Calculated properties

At the DFT (r2SCAN) level, cubic ZnTe (space group F-43m) (fully relaxed (111)[1-10] shear deformation) shows a strain along the plane normal under 42% shear of -1.5 % and a strain along the plane normal under 45.5% shear of -1.7 %. At the DFT (PBEsol) level, diffusion of the pair of substitutional P and a vacancy on Ni sites along the Σ7 (321)[-111] symmetric tilt grain boundary in CsCl-type NiAl (remark: not checked against measurements; a path might leave an antisite behind) shows a lowest activation energy for migration along the boundary minus that in the bulk of -0.21 eV and a migration barrier in the easiest direction minus the bulk's, plus the segregation energy of -1.63 eV. According to HISS, an O vacancy near the SiO₂/Si(001) interface (model 3) (z = 0.4 Å into a-SiO₂ (z = 0 at interface 1), bonding neighbors: 2 Si) (remark: one site in one model; the same calculation in HSE06 missed its lab check) has an effective electron correlation energy, U_eff, of the defect in charge state +1 of -2.74 eV. At the r²SCAN ΔSCF on r²SCAN+rVV10 geometries level, a B atom (in B2H6; bonded to 3 H, and to O of the surface) of reacted B2H6 (rearranged) on bare hexagonal La2O3(0001) (coverage 0.83 per nm²) (remark: not checked against measurements; other products may be lower; a little less sure, as it converged slowly) shows a B 1s core-level shift with respect to B bound to 4 H and another B in gaseous B₂H₆ of -2.29 eV and a ΔBE_final-state(B 1s) vs. B bonded to 4 H and B in B₂H₆(g) of -1.88 eV. At the PBE0-D3(BJ)//ωB97X-D3(BJ) level, the gas-phase dissociation TeH(OtBu) → Te(OtBu) + H (remark: not checked against measurements) shows a bond dissociation energy at 0 K of 2.53 eV. According to hybrid DFT (HSE06), tungsten replacing gallium (W_Ga) in β-Ga₂O₃ (charge 0, spin 3/2, on the Ga site with 6 O at a mean 2.00 Å, about Cs symmetry, nucleus: Ga with 4 O at 1.83 to 1.87 Å, 3.43 Å from the atom with the most spin, mean of 2 alike) has a CQ(⁶⁹Ga) of 15.2 MHz, an EFG asymmetry parameter η of 0.64, a site spin magnetisation (Voronoi-cell integration) of 0.004 electrons, a spin-up minus spin-down s occupation in the atom's PAW sphere of 0.002 electrons and a p-projected spin magnetization within the atom's PAW sphere of 0.002 electrons. At the RPBE//r²SCAN+rVV10 level, the etch step CF3I(g) → CF3 (on 1 Ge) + I (on 1 Ge) (CF3I breaking its C-I bond) on bare Ge(111), with adatoms and rest atoms (2×2) (simulation cell of 1.66 nm²) (remark: not checked against measurements) shows a reaction barrier measured from the adsorbed initial state of 0.71 eV, a ΔE‡ measured from the separated reactants of 0.64 eV and an activation energy of the reverse reaction of 1.95 eV. According to ωB97M-V/SMD//B3LYP-D4, HF₂⁻-mediated Si–O bond scission in aqueous SiF₃-OZr(OH)₃ (a molecular model of zirconium silicate) (3 additional explicit water molecules, 1 M etchant, associative mechanism) (remark: this method missed its lab check; includes the metal's uptake of water; the metal may hold too few waters; forms with a further bridge, which can be much lower, were left out) has a ΔE(IM3, adduct) relative to separated reactants of -180.7 kJ mol⁻¹, a ΔEel(separated reactants → TS4, Si–O scission) of -113.4 kJ mol⁻¹ and a ΔE_elec of the product complex vs. separated reactants of -130.9 kJ mol⁻¹. According to binary-encounter-Bethe (BEB) theory on G0W0 levels//ωB97X-D3(BJ), gaseous CCl2I (name: dichloroiodomethyl radical) (remark: not checked against measurements) has an electron-impact TICS at 70 eV of 14.0 Å², an electron-impact TICS at 100 eV of 13.1 Å², an electron-impact TICS at 200 eV of 9.92 Å², an electron-impact TICS at 500 eV of 5.59 Å² and an electron-impact TICS at 1000 eV of 3.33 Å². According to rev-vdW-DF2, *(CH₃)₃CNH₂ → *CH₃C(CH₂)(CH₃)NH₂ + *H on Mo(110) predosed with bromine to 5.3 atoms nm⁻² (in-plane cell area 1.12 nm²) (remark: the layer rearranges into a higher form than its reference, and a lower one may exist) has a r(C···H) of the scissile bond in the transition structure of 1.53 Å, a transition-state imaginary-mode wavenumber with immobile slab atoms, sign dropped of 1048 cm^-1, a total net Bader charge of the adsorbed species in the TS geometry of -0.31 e and a ZPE(TS) − ZPE(reactant state) of -0.20 eV. According to RPBE, a lone V ad-atom on Fe(100) (remark: the same calculation in r2SCAN+rVV10 missed its lab check on barriers; functionals disagree on its spin) has an Ea for exchange with a surface atom of 0.758 eV. At the r²SCAN+rVV10 with HSE06 band edges level, Te on Se's site in rhombohedral Bi2Se3 (space group R-3m) (on the 6c site with 3 Bi neighbours at a mean 2.85 Å, with the pure elements as reservoirs) (remark: not checked against measurements) shows a midgap formation energy of 0.29 eV and a defect charge state q (EF at midgap) of 0.00 e. At the DFT (PBEsol) level, P42/nmc-phase ZrO₂ whose cation sites are 6.25% Na and whose O sites are 4.69% vacant, the vacancies compensating the dopant (stress-free, Zr₃₀Na₂O₆₁ SQS supercell, one configuration) (remark: the same calculation in r2SCAN+rVV10 missed its lab check) shows a ΔE relative to the polar Pca2_1 phase of -51.7 meV per formula unit. At the optB86b-vdW on r²SCAN geometries level, interstitial gallium (Gaᵢ) in cubic TaC (space group Fm-3m) (remark: not checked against measurements; it pushes an atom of C off its site) shows a heat of solution of Ga from bulk gallium of 8.74 eV. At the DD-PBE0 on HSE06 geometries level, sulfur replacing nitrogen paired with calcium replacing gallium (S_N–Ca_Ga) in wurtzite GaN (charge +1, spin 1/2, about Cs symmetry, nucleus: Ga with 4 N at 1.90 to 2.02 Å, 2.02 Å from the atom with the most spin) (remark: the isotropic part lacks core polarization) shows an A_iso(⁶⁹Ga) of -61.6 MHz and a Ga-69 dipolar hyperfine constant A_dip (A∥ = A_iso + 2A_dip) of -2.04 MHz. At the PBEsol on r²SCAN geometries level, vacancy-mediated migration of potassium in cubic RuTi (space group Pm-3m) (substitutional on the Ru site, paired with a Ru vacancy, chemical potentials limited by the elemental phases or spontaneous vacancy formation, competing compounds neglected) (remark: the same calculation in r2SCAN missed its lab check; diffusion in real samples may be far faster) shows an Ea for diffusion, equilibrium cv, Ru-rich of 6.21 eV and an Ea for diffusion, equilibrium cv, Ti-rich of 4.70 eV. At the r²SCAN on r²SCAN+rVV10 geometries level, a free-standing (010) film of 10 cation layers cut from θ (C2/m) Al2O3 (indexed on a 11.8 × 2.9 × 5.6 Å cell, with 3 H2O taken up on each face per 64 Å² cell) (remark: the same calculation in r2SCAN+rVV10 missed its lab check) shows a surface energy (mean of both faces, relative to the crystal and free H2O at 0 K) of 0.51 J m⁻² and an integral adsorption energy per H₂O, starting from the uncovered film (negative for exothermic uptake) of -1.862 eV. At the DFT (PBEsol) level, the band of the Si-N stretch of NH2 bonded to Si (3 modes per cell) at the reacting site after the step N-H* + HfBr4 → N-HfBr3* + HBr on (0001) face of beta-Si₃N₄ carrying 6.0 NH₂ sites and 6.0 NH sites per nm² (in-plane cell area of 1.5 nm²) (remark: not checked against measurements; the product may have lower forms; less sure, as it couples to atoms that were held; rough, from few k-points) shows an IIR per cell (in-plane, x + y) of 290 km/mol. According to r²SCAN on HSE06 geometries, sulfur replacing oxygen paired with carbon replacing oxygen (S_O–C_O) in baddeleyite-type HfO₂ (charge +1, spin 1/2, on the O site with 3 Hf at a mean 2.08 Å and the O site with 3 Hf at a mean 2.08 Å, about C1 symmetry, nucleus: Hf with 6 O at 2.04 to 2.29 Å and 1 S at 2.62 Å, 3.44 Å from the atom with the most spin) (remark: the isotropic part lacks core polarization) has an A_iso(¹⁷⁷Hf) of 39.8 MHz and a ¹⁷⁷Hf anisotropic hyperfine parameter b (A∥ = a + 2b) of 4.35 MHz. At the harmonic transition-state theory on rev-vdW-DF2 level, SiH₂I₂* dissociation into SiH₂I* and I* on Si-terminated NbSi₂(10-12) with 9.1 preadsorbed Cl atoms per nm² (in-plane cell area 1.53 nm²) (remark: this method missed its lab check on clean surfaces' barriers; the layer has a lower arrangement that the search missed; the surface itself rearranges; counts from the reactant's rearranged layer; the top may be too high, as its layer is in a higher form than the reactant's; the search may have missed a lower arrangement of the layer; may include a further rebuilding of the surface) shows a decadic logarithm of the reactive sticking coefficient at 300 °C in the absence of blocking by the layer of -25.8. At the DFT (r2SCAN) level, an O atom (bonded to 2 In and 2 Zn; 3.50 Å from the defect) at an O vacancy (charge 0; the missing O was bonded to 3 In and 1 Zn; nearest metals In at 1.7 Å, In at 2.2 Å, Zn at 2.3 Å, In at 2.7 Å and Zn at 3.4 Å) in non-crystalline In-Zn oxide of metal composition In:Zn = 2:1 (remark: such values missed their lab check; a learned potential made the glass; it may ionize in a larger cell) shows a ¹⁷O NMR quadrupolar coupling parameter C_Q of -0.97 MHz and an EFG asymmetry parameter η of 0.71. At the harmonic transition-state theory on RPBE//rev-vdW-DF2 level, the reaction CHCHC* → CHCC* + H* on Si-terminated ZrSi2(021) (axes c < a < b) (remark: a much lower path may exist) shows a log10 kf(200 °C) in s⁻¹ of -1.9, a log10 kf(300 °C) in s⁻¹ of 0.8, a log10 kf(400 °C) in s⁻¹ of 2.7 and a log10 of the site-normalized backward rate constant in s⁻¹ at unit coverages, 300 °C of 1.9. According to r²SCAN+rVV10, the reaction In-O + HCl → In-Cl + H-O of one molecule with one In-O bond in In₂O₃ glass (at one 2.33 Å bond picked for a low transition state, with the attacked In bonded to 6 O, and the leaving O to 4 In at angles of 105°, 120° and 134° to the bond, in the product) (remark: a learned potential made the glass; other bonds change too; the molecule falls apart with no barrier) has a q_Bader(attacked In) of 1.92 e, a QTAIM charge of the leaving O atom of -1.27 e, a net Bader charge on the reacting molecule's Cl of -0.70 e and an atoms-in-molecules (AIM) net charge of the transferred hydrogen of 0.60 e. According to hybrid DFT (HSE06), Sb on Si's site next to interstitial Si in diamond cubic Si (space group Fd-3m) (net spin 0 μB at charge +1 and 1 μB at charge 0, in a metastable form at charge +1 and 0) (remark: such values missed their lab check) has an emission FWHM at 0 K for electron capture in charge state +1 of 0.08 eV and an emission linewidth at 0 K for hole capture by the 0 charge state of 0.09 eV.